HSE06+SOC gives mobile holes (h⁺) in rhombohedral LaMg3Sb3 (space group R-3) a peak thermoelectric power factor per relaxation time at 300 K for a thermopower magnitude of 100 μV/K or more of 2.6 ×10¹⁰ W/(m K² s) and a peak thermoelectric power factor per relaxation time at 600 K for a thermopower magnitude of 100 μV/K or more of 11 ×10¹⁰ W/(m K² s).